DFT results

When GB diffusion of Mg in fcc Cu, Σ9 (221)[1-10] symmetric tilt boundary is calculated with r2SCAN (remark: this method missed its lab check), the ΔE_sub of Mg relative to the most stable Mg state there is 0.00 eV, the excess energy of the Mg_Cu–V_Cu defect complex over the most favorable Mg state there is 0.05 eV and the relative stability of the Mg interstitial/interstitialcy (energy above the lowest-energy Mg state there) is 0.86 eV.

When Mg diffusion along the coincidence interface of Rh(111) with Ti-terminated TiN(111) (matched at 16:13 surface cells, rotated by 13.9°, TiN strained by -0.4% and -0.4%) is calculated with PBEsol (remark: the same calculation in r2SCAN missed its lab check; an idealized interface), the ΔE_sub of Mg relative to the most stable Mg state there is 0.00 eV.